Q: What does TM give for cubic TiCo₄Cu (space group F4̄3m) (remark: doubtful: it includes the strain energy of another functional's geometry)?
A: The E_form is -0.08 eV per atom.

Q: What does MS1 give for cubic MgNbCo₂ (space group Fm3̄m)?
A: The E_form is -0.17 eV per atom.

Task: estimate the SCAN result for orthorhombic Ga₆S₂OSe₆ (space group Imm2) (remark: doubtful: it includes the strain energy of another functional's geometry).
Answer: E_form -0.77 eV per atom

Experiment gives SiC (phase not stated) a formation enthalpy of -66.98 kJ/mol (298 K).
Task: estimate the r²SCAN result for wurtzite SiC (wurtzite input cell).
Answer: E_form -0.35 eV per atom